DFT-r2SCAN gives Sn₃InMg₅ [P6₃/mcm] a principal component of the electric field gradient at the indium site of -3.72 ×10²¹ V/m², a (Vxx − Vyy)/Vzz at the In site of 0.00, an In quadrupolar coupling constant CQ (absolute value) of 69.5 MHz, a highest pure quadrupole resonance frequency of indium of 11.6 MHz, a principal component of the electric field gradient at the tin site of -8.68 ×10²¹ V/m² and a (Vxx − Vyy)/Vzz at the Sn site of 0.30.

DFT-r2SCAN gives CaAgGe2 [P21/m] a principal component of the electric field gradient at the calcium site of 0.43 ×10²¹ V/m², a (Vxx − Vyy)/Vzz at the Ca site of 0.02, a Ca quadrupolar coupling constant CQ (absolute value) of 0.421 MHz, a highest pure quadrupole resonance frequency of calcium of 0.090 MHz, a principal component of the electric field gradient at the silver site of -1.82 ×10²¹ V/m² and a (Vxx − Vyy)/Vzz at the Ag site of 0.73.